First-principles data

compound, space group, case, functional, remark, result
MgO, Fm-3m, "Ag on Mg's site, net spin 1 μB at charge 0 and 0 μB at charge -1", HSE06, -, transition level above valence band (0/-1) 2.64 eV; transition level below conduction band (0/-1) 3.90 eV
F-covered Mo(111) surface, -, 5.8 at./nm² of F, BEEF-vdW on rescaled rev-vdW-DF2 geometries, "the same calculation in rev-vdW-DF2 missed its lab check on pure metals; metastable, as a structure with another adatom moved lies lower", "mean adsorption energy per F atom (F taken from gaseous HF minus ½ H2, negative if exothermic) -1.56 eV"
the gas-phase dissociation CoCp(CO)(py) → CoCp(py) + CO, -, py: pyridine, B2GP-PLYP-D3(BJ)//ωB97X-D3(BJ), not checked against measurements; a ground state's spin is unsure; spin-contaminated, bond dissociation energy at 0 K 0.46 eV
W on Te's site in free-standing monolayer 2H-MoTe2, -, -, dielectric-dependent range-separated hybrid r²SCAN, such values missed their lab check, transition level above valence band (+2/+1) -0.08 eV; transition level below conduction band (+2/+1) 1.98 eV; transition level relative to the vacuum level (+2/+1) -5.47 eV; transition level above valence band (+1/0) 0.63 eV; transition level below conduction band (+1/0) 1.27 eV; transition level relative to the vacuum level (+1/0) -4.76 eV
a regular Si-O bond near the interface of monoclinic HfO2(001) on amorphous SiO2, -, "0.6 Å into the amorphous SiO2 from interface 1, total charge 0, reaction: Si-O + HF → Si-F + H-O", HSE06, one path at one site in one model; the bonds that change differ from those named; an end point may not be fully relaxed; not checked against measurements, energy of the initial state relative to the neutral site alone and HF in the gas -0.28 eV; energy of the transition state relative to the neutral site alone and HF in the gas 1.51 eV; energy of the final state relative to the neutral site alone and HF in the gas 0.44 eV
"substitutional carbon defect (C_Si) near the Al2O3-on-SiC interface (4H polytype, (0001) plane)", -, "interface 2: Al2O3 on C-face 4H-SiC(000-1), depth in SiC: 0.6 Å, nearest neighbors of site: 4 C", HSE06, one site in one model, "net spin moment (charge state 0) 0.00 μB; length of the C atom's shortest bond, to C (charge state 0) 1.364 Å; intrinsic atomic orbital (IAO) charge of the C atom (charge state 0) -0.31 e"
TS2 for aqueous Si–O hydrolysis of Si(OSiH3)(OH)2-OSiH3 (SiO2 cluster model) by H2O, -, "4 further explicit waters, in pure water, associative path; at this point: 2 H transfers", ωB97M-V/SMD//B3LYP-D4, -, Si-O Wiberg bond order (bond to the leaving group) 0.55; intrinsic atomic orbital charge on the central Si 1.86 e; intrinsic atomic orbital charge on the leaving O -1.03 e
α-cristobalite SiO2(101) with 4.9 Si-CH3 per nm², -, "etch step (*O)3Si(CH3) + HF(g) + HF(g) → (*O)2SiF(CH3) + *OH + HF(g) (HF breaking the Si-O back bond, with a second HF as the proton's relay), 1.63 nm² surface cell", RPBE//r²SCAN+rVV10, not checked against measurements; a better way to the gas may need less, desorption energy of the gaseous product -0.06 eV
inward F diffusion at the tetragonal MoSi2(110) surface with Mo/Si termination, -, "the most weakly bound atom of an adsorbed layer of 5.6 F atoms/nm² (3 per cell), with the others left on the surface, from its most stable site on the surface to that 2.15 to 4.3 Å deep", rev-vdW-DF2 + harmonic transition-state theory, "not checked against measurements; a lower route may have been missed; rough, as the saddle is mainly a motion of other atoms; the saddle leads to a state with a displaced host atom", log10 of the rate constant in s⁻¹ (200 °C) -40.9; log10 of the rate constant in s⁻¹ (300 °C) -31.7; log10 of the rate constant in s⁻¹ (400 °C) -25.2
WN, "Pm-3m, #221", carbon trapped by the tungsten vacancy, r²SCAN, not checked against measurements, log10 of the vacancies per host atom needed to trap half of the C (100 °C) -15.4; log10 of the vacancies per host atom needed to trap half of the C (400 °C) -9.0; log10 of the vacancies per host atom needed to trap half of the C (800 °C) -6.0
a shorted capacitor of wurtzite Al0.67Sc0.33N (0001) between Ti-ended TiN(111) electrodes, -, "8 cation planes thick, ordered alloy with zigzag chains of the rarer cation, rock-salt TiN strained to fit the film, abrupt single-domain model, with Al in place of all the outermost cations at its top interface, polarized away from the top interface, at the interface that the polarization points away from", r²SCAN+rVV10, not checked against measurements; the electrode is strained by up to 5.6%, distance from the film's outermost cations to the electrode's first plane 2.41 Å; buckling of the electrode's first plane 0.10 Å; Bader charge of the nearer half of the electrode 5.51 e/nm²; mean Bader charge of the film's outermost N -2.30 e; greatest height of the film's N beyond its outermost cations 0.74 Å
reaction 1/2 [Cu(Me-amd)]2(g) + Al(CH3)3(g) → Cu(s) + Al(Me-amd)(CH3)2(g) + CH3(g), -, "Me-amd: N,N'-dimethylacetamidinate", ωB97M(2) with measured sublimation enthalpies, the same calculation in ωB97M-V missed its lab check, reaction enthalpy at 298 K 0.07 eV
amorphous InGaZnO_x (In/Ga/Zn molar ratio 1/4/1), -, "O atom (neighbours Ga at 1.85 Å (which has 4 O), Ga at 1.95 Å (5 O), In at 2.10 Å (5 O); 2.66 Å from the defect) at an O vacancy (charge 0; the missing O was bonded to 3 In and 1 Ga; nearest metals Ga at 1.6 Å, In at 1.8 Å, In at 2.6 Å, In at 2.7 Å and Ga at 3.2 Å)", r²SCAN, such values missed their lab check; a learned potential made the glass, quadrupole coupling C_Q of ¹⁷O 2.92 MHz; field-gradient asymmetry η 0.40
amorphous InGaZnO_x (In/Ga/Zn molar ratio 1/3/6), -, "Zn atom (bonded to 4 O; 2.62 Å from the defect) at an O vacancy holding one H (charge +1; as H on metal; the missing O was bonded to 1 Ga and 3 Zn; nearest metals Zn at 1.8 Å, Zn at 1.8 Å, Zn at 2.7 Å, Zn at 2.9 Å and Ga at 2.9 Å)", r²SCAN, "not checked against measurements; a learned potential made the glass; includes a lasting rearrangement of the glass; without the cell's charged background, about 0.2 eV higher per unit of positive charge; with the core hole its sign may differ", initial-state Zn 1s binding-energy shift (relative to its element's mean in the defect-free film) 0.62 eV; initial-state Zn 1s binding-energy shift (relative to the same atom without the defect) 0.24 eV
"hydroxylated bixbyite In2O3(111), OH_br density = 3.4 nm⁻² (br = bridging)", -, "reaction O-H* + Si2Cl6 → O-Si(SiCl3)Cl2* + HCl (first ligand exchange; SiCl3 = trichlorosilyl), 1.78 nm² surface cell", RPBE//r²SCAN+rVV10, not checked against measurements; a more strongly bound state lies off this path, adsorption energy before reaction (negative if bound) 0.20 eV
RhSi, "Pnma, #62", point defect Ga_Si, PBEsol on r²SCAN geometries, not checked against measurements, solution energy (against bulk Ga and bulk Si) 0.73 eV
cyclo-CCHCHCHCH–Ru adsorbed on the mixed Al–Ru termination of RuAl(110), -, -, rev-vdW-DF2, "this method missed its lab check; an adsorbate's ring lies on the surface, and has nearly left its metal", "formation energy (against Ru(s), CH4(g) and H2(g)) 5.47 eV"
"Ru(0001), with a full layer of H in fcc hollows", -, "O atom (in a molecule with no bond to the surface; bonded to C and Al) of intact adsorbed AlMe2(OiPr), coverage 0.99 per nm²", RPBE ΔSCF on r²SCAN+rVV10 geometries, "its lab check passed, but had no case like this; at best metastable, as a reacted form is lower", "core-level O 1s binding energy (from the Fermi level, calibrated to one measured line) 530.37 eV"
ferroelectric orthorhombic HfO2, -, "V_O–Sc_Hf pair, charge +2, spin 1/2, on the O site with 3 Hf at a mean 2.10 Å, about C1 symmetry, nucleus: O with 3 Hf at 2.03 to 2.26 Å, 2.54 Å from the atom with the most spin", PBEsol on HSE06 geometries, the electron may be partly the host's own, isotropic ¹⁷O hyperfine coupling a -10.9 MHz; axial ¹⁷O hyperfine coupling b (A∥ = a + 2b) -24.3 MHz; net spin on the atom (in its Voronoi cell) 0.156 electrons
hydroxyl-covered (0001) face of alpha-Al2O3 bearing 15.3 bridged OH groups per square nanometre, -, "Cl atom (bonded to Al; accepting an H bond from O; Cl-Al 2.19 Å; one of 3 alike) of intact adsorbed Al2Cl6, areal coverage of 0.73 per square nanometer", HSE06 ΔSCF on r²SCAN+rVV10 geometries, "not checked against measurements; partly dissociated, with a bond stretched by over 18%", core-level Cl 2p3/2 binding-energy shift (relative to Cl bonded to Al in gaseous Al2Cl6) -4.05 eV
O vacancy with added H and F near the interface of SiO2 on Si(001) (model 2), -, at a depth of 0.8 Å in the Si from interface 1, HISS, one site in one model; not checked against measurements, binding energy (positive if bound) relative to a free H atom and a free F atom (charge 0 before and after) 6.80 eV; binding energy (positive if bound) relative to a free H atom and a free F atom (Fermi level at the VBM of Si) 6.80 eV; binding energy (positive if bound) relative to a free H atom and a free F atom (Fermi level at mid-gap of Si) 6.80 eV; binding energy (positive if bound) relative to a free H atom and a free F atom (Fermi level at the CBM of Si) 6.80 eV
CpH adsorbed on Al/Cu-terminated η2-CuAl(001) (axes b < c < a), -, -, optB88-vdW//rev-vdW-DF2, the same calculation in rev-vdW-DF2 missed its lab check, adsorption energy (negative if bound) -1.73 eV; formation energy (against CH4(g) and H2(g)) 4.24 eV
iodine adatom on Si-terminated TaSi2(10-12) bearing 7.9 preadsorbed Si atoms per square nanometre, -, surface cell area 1.53 nm², RPBE//rev-vdW-DF2, the same calculation in rev-vdW-DF2 missed its lab check on clean surfaces; the surface itself rearranges, adsorption energy (negative if bound) -1.98 eV; change in adsorption energy from the clean surface (positive if weaker) 0.05 eV
amorphous InZnO_x (In/Zn = 1/5), -, "Zn atom (bonded to 5 O at 2.01 to 2.16 Å), quenched, defect-free, sample ID 4", HSE06 on r²SCAN geometries, such values missed their lab check; a learned potential made the glass, quadrupole coupling C_Q of ⁶⁷Zn 20.2 MHz